{"compound": "rhombohedral TiRuO3", "space_group": "R-3", "system": "neutral B interstitial, 40-atom supercell, elemental reference states", "method": "HSE", "remark": "doubtful: it includes the strain energy of another functional's geometry", "E_f [eV]": 2.65}
{"compound": "monoclinic LaPtGe2", "space_group": "P2_1/m", "system": "neutral Ge vacancy (4-fold site), 32-atom supercell, elemental reference states", "method": "HSE", "remark": "doubtful: it includes the strain energy of another functional's geometry", "E_f [eV]": 1.64}
{"compound": "Ti3Pd4", "space_group": "R-3", "system": "neutral Ti vacancy, 28-atom cell, Pd-rich", "method": "HSE", "remark": "doubtful: it includes the strain energy of another functional's geometry", "E_f [eV]": 0.26}
{"compound": "orthorhombic MgHgSe2", "space_group": "Pmn2_1", "system": "neutral Se vacancy (next to 3 Hg and 1 Mg), 32-atom supercell, elemental reference states", "method": "r2SCAN-L", "remark": "doubtful: it includes the strain energy of another functional's geometry", "E_f [eV]": 1.67}
{"compound": "orthorhombic RuRhAl12", "space_group": "Amm2", "system": "neutral Rh vacancy, 56-atom supercell, elemental reference states", "method": "r2SCAN+SOC", "remark": "doubtful: it includes the strain energy of another functional's geometry", "E_f [eV]": 3.83}
{"compound": "SrPbTi2O6", "space_group": "C2/m", "system": "neutral O vacancy (site 6 of 6), 40-atom cell, from the pure elements", "method": "HSE", "remark": "doubtful: it includes the strain energy of another functional's geometry", "E_f [eV]": 4.06}
{"compound": "SrZn2GeSi", "space_group": "I4mm", "system": "neutral Ge-on-Si antisite, 25-atom cell, from the pure elements", "method": "HSE", "remark": "doubtful: it includes the strain energy of another functional's geometry", "E_f [eV]": -0.16}
{"compound": "Hf2SiAsTe2", "system": "neutral Si vacancy in a sheet, 54-atom cell, from the pure elements", "method": "AM05", "remark": "doubtful: it includes the strain energy of another functional's geometry", "E_f [eV]": 1.18}
{"compound": "ZrIn6", "space_group": "Fm-3m", "system": "neutral H interstitial, 28-atom cell, In-rich", "method": "r²SCAN", "E_f [eV]": 0.62}
{"compound": "trigonal Zr5TiN6", "space_group": "P-3m1", "system": "neutral Ti on the Zr site (site 1 of 3), 36-atom supercell, elemental reference states", "method": "PET-OMAD-S (machine-learned potential)", "E_f [eV]": 0.32}
{"compound": "tetragonal Ca2Pt3AgGe4", "space_group": "P-4m2", "system": "neutral Pt vacancy (4-fold site), 30-atom supercell, elemental reference states", "method": "HSE", "remark": "doubtful: it includes the strain energy of another functional's geometry", "E_f [eV]": 2.13}
{"compound": "orthorhombic Ta4Ni3", "space_group": "Cmmm", "system": "neutral Ta vacancy (14-fold site), nickel-rich, 28 atoms/cell", "method": "PET-OMat-S (machine-learned potential)", "E_f [eV]": 1.53}
{"compound": "tetragonal Ti2Pd2Ni2InAl", "space_group": "P-4m2", "system": "neutral Ti vacancy (8-fold site), 32-atom supercell, elemental reference states", "method": "r²SCAN", "E_f [eV]": 2.24}
{"compound": "cubic NbCo4Ni", "space_group": "F-43m", "system": "neutral Nb on the Ni site, 24-atom supercell, elemental reference states", "method": "r2SCAN+rVV10", "E_f [eV]": -0.52}
{"compound": "LaZrGe", "space_group": "P4/nmm", "system": "neutral Ge vacancy, 24-atom cell, from the pure elements", "method": "r²SCAN", "E_f [eV]": 3.46}
{"compound": "tetragonal LuScCu2O2Se2", "space_group": "P4mm", "system": "neutral Cu vacancy, 32-atom supercell, elemental reference states", "method": "optB86b-vdW", "remark": "doubtful: it includes the strain energy of another functional's geometry", "E_f [eV]": -0.05}
{"compound": "triclinic Ag3Zn4Al4", "space_group": "P-1", "system": "neutral H interstitial, 33-atom supercell, elemental reference states", "method": "HSE", "remark": "doubtful: it includes the strain energy of another functional's geometry", "E_f [eV]": 0.72}
{"compound": "Sc7GaN8", "space_group": "C2/m", "system": "neutral Sc vacancy (site 4 of 4), 32-atom cell, from the pure elements", "method": "r²SCAN", "E_f [eV]": 9.88}
{"compound": "tetragonal RhAg3Zn4", "space_group": "P4/mmm", "system": "neutral Zn vacancy (next to 8 Ag and 6 Zn), 32-atom supercell, elemental reference states", "method": "MACE-MPA-0 (machine-learned potential)", "E_f [eV]": 0.59}
{"compound": "Pt2S2SeTe", "space_group": "P2/m", "system": "neutral S-on-Se antisite, 24-atom cell, from the pure elements", "method": "PET-OMat-S (machine-learned potential)", "remark": "doubtful: it includes the strain energy of another functional's geometry", "E_f [eV]": 0.05}
{"compound": "Ca4Sn3GeN8", "space_group": "R-3m", "system": "neutral N vacancy (next to 3 Ca, 1 Ge and 2 Sn), 32-atom cell, from the pure elements", "method": "r²SCAN", "E_f [eV]": 2.53}
{"compound": "rhombohedral ZnSnO3 (zinc tin trioxide)", "space_group": "R32", "system": "neutral Cu interstitial, 40-atom supercell, elemental reference states", "method": "SevenNet-l3i5 (machine-learned potential)", "E_f [eV]": 2.43}
{"compound": "rhombohedral MgNi6Ga8", "space_group": "R-3", "system": "neutral Ni interstitial, 30-atom supercell, elemental reference states", "method": "LDA", "remark": "doubtful: it includes the strain energy of another functional's geometry", "E_f [eV]": -0.41}
{"compound": "Cs2NiCl5", "space_group": "I4mm", "system": "neutral Cs vacancy, 32-atom cell, from the pure elements", "method": "HSE", "remark": "doubtful: it includes the strain energy of another functional's geometry", "E_f [eV]": 5.98}